ωB97M-V/SMD//B3LYP-D4 run on aqueous-phase oxidation of Al(OH)2(H2O)-AsH2 (a model cluster for AlAs) with H2O2 at the Al-As bond, 3 further explicit waters, etchant at 1 mol/L, multistep oxidation (remark: this method missed its lab check; the change with temperature is unreliable; the metal has fewer neighbors than in many solids, so may react far more easily than its film; the metal may hold too few waters; ωB97M-V's barriers on metals are below measured ones) finished: Gibbs energy barrier at 80 °C (largest rise from the reactants or any minimum reached first) = 63.6 kJ/mol, log10 of the Eyring rate per bond in s⁻¹ (80 °C, 1 mol/L of etchant) = 3.5
ωB97M-V/SMD//B3LYP-D4 run on edge-site Si(OH)2-Si bond of a Si10 cluster model of H-terminated Si(100), oxidized in water by a H2O2 + HF mixture, 3 further explicit waters, etchant at 1 mol/L, its parts already together, multistep oxidation (remark: this method missed its lab check; the change with temperature is unreliable) finished: Gibbs energy barrier at 80 °C (largest rise from the reactants or any minimum reached first) = 97.2 kJ/mol, log10 of the Eyring rate per bond in s⁻¹ (80 °C, 1 mol/L of preassociated etchant) = -1.5
ωB97M-V/SMD//B3LYP-D4 run on the aqueous cleavage of the Si-O bond of SiF3-OSiH3 (a cluster model of SiO2) by water, no further explicit waters, etchant at 1 mol/L, associative path (remark: this method missed its lab check; the change with temperature is unreliable) finished: Gibbs energy barrier at 80 °C (largest rise from the reactants or any minimum reached first) = 117.2 kJ/mol, log10 of the Eyring rate per bond in s⁻¹ (80 °C, in pure water) = -4.5, Gibbs energy barrier at 160 °C (largest rise from the reactants or any minimum reached first) = 124.7 kJ/mol, log10 of the Eyring rate per bond in s⁻¹ (160 °C, in pure water) = -2.1
ωB97M-V/SMD//B3LYP-D4 run on rupture of the silicon–oxygen bond of the low-k organosilicate model compound Si(CH3)F2-OSiH3 by the combined action of HF and H3O⁺ in an aqueous medium, 3 further explicit waters, etchant at 1 mol/L, its parts already together, associative path (remark: this method missed its lab check; the change with temperature is unreliable) finished: Gibbs energy barrier at 80 °C (largest rise from the reactants or any minimum reached first) = 74.2 kJ/mol, log10 of the Eyring rate per bond in s⁻¹ (80 °C, 1 mol/L of preassociated etchant) = 1.9